First-principles data

Q: What does r2SCAN meta-GGA give for Al2Zn3Sr (Cmcm, #63)?
A: The volume-normalised absorption cross-section of a small spherical particle in water over 400–700 nm is 9.6 μm²/μm³ and the volume-normalised absorption cross-section of a small spherical particle in water over 700–1350 nm is 3.1 μm²/μm³.

Task: estimate the r2SCAN meta-GGA result for Ba4SrBi3O12 (C2/m).
Answer: volume-normalised absorption cross-section of a small spherical particle in water over 400–700 nm 8.1 μm²/μm³ and volume-normalised absorption cross-section of a small spherical particle in water over 700–1350 nm 1.7 μm²/μm³

Task: estimate the r2SCAN meta-GGA result for Pt2Ca3P3 (Cmcm, #63).
Answer: volume-normalised absorption cross-section of a small spherical particle in water over 400–700 nm 13 μm²/μm³ and volume-normalised absorption cross-section of a small spherical particle in water over 700–1350 nm 7.3 μm²/μm³

Task: estimate the r2SCAN meta-GGA result for Pd2RuTa (P4/mmm, #123).
Answer: volume-normalised absorption cross-section of a small spherical particle in water over 400–700 nm 8.2 μm²/μm³ and volume-normalised absorption cross-section of a small spherical particle in water over 700–1350 nm 2.7 μm²/μm³

Q: What does r2SCAN meta-GGA give for Ba2Au4Ge3Bi (P-4m2, #115)?
A: The volume-normalised absorption cross-section of a small spherical particle in water over 400–700 nm is 19 μm²/μm³ and the volume-normalised absorption cross-section of a small spherical particle in water over 700–1350 nm is 7.3 μm²/μm³.

Q: What does r2SCAN meta-GGA give for V4SiC2P (P-6m2)?
A: The volume-normalised absorption cross-section of a small spherical particle in water over 400–700 nm is 14 μm²/μm³ and the volume-normalised absorption cross-section of a small spherical particle in water over 700–1350 nm is 4.1 μm²/μm³.

Q: What does r2SCAN meta-GGA give for SrSn (Pnma)?
A: The volume-normalised absorption cross-section of a small spherical particle in water over 400–700 nm is 12 μm²/μm³ and the volume-normalised absorption cross-section of a small spherical particle in water over 700–1350 nm is 3.7 μm²/μm³.

Task: estimate the r2SCAN meta-GGA result for VNiRuGa (I-4m2).
Answer: volume-normalised absorption cross-section of a small spherical particle in water over 400–700 nm 8.2 μm²/μm³ and volume-normalised absorption cross-section of a small spherical particle in water over 700–1350 nm 2.8 μm²/μm³

Q: What does r2SCAN meta-GGA give for TbRu4P12 (Im-3)?
A: The volume-normalised absorption cross-section of a small spherical particle in water over 400–700 nm is 5.6 μm²/μm³ and the volume-normalised absorption cross-section of a small spherical particle in water over 700–1350 nm is 1.6 μm²/μm³.

Task: estimate the r2SCAN meta-GGA result for PtCr2VN (P4/mmm, #123).
Answer: volume-normalised absorption cross-section of a small spherical particle in water over 400–700 nm 13 μm²/μm³ and volume-normalised absorption cross-section of a small spherical particle in water over 700–1350 nm 4.7 μm²/μm³

Q: What does r2SCAN+rVV10 give for InCu2Te3 (Imm2, #44)?
A: The volume-normalised absorption cross-section of a small spherical particle in water over 400–700 nm is 9.3 μm²/μm³ and the volume-normalised absorption cross-section of a small spherical particle in water over 700–1350 nm is 16 μm²/μm³.

Q: What does r2SCAN meta-GGA give for In2Pd3Ti (Cmmm, #65)?
A: The volume-normalised absorption cross-section of a small spherical particle in water over 400–700 nm is 14 μm²/μm³ and the volume-normalised absorption cross-section of a small spherical particle in water over 700–1350 nm is 5.7 μm²/μm³.